crystal & case & method & remark & energy to detach one atom as an isolated adatom [eV] \\
\hline
Ti ad-cluster of 3 atoms on a freestanding MoS2 sheet one layer thick, lacking one in 16 of its top S atoms & lowest-energy isomer identified, without surface reaction & r²SCAN+rVV10 & this method missed its lab check; each separated part has a vacancy of its own; rests on an intact structure that is metastable against reacting with the surface; the program warned about an electronic state; the flat form isn't level & -1.72 \\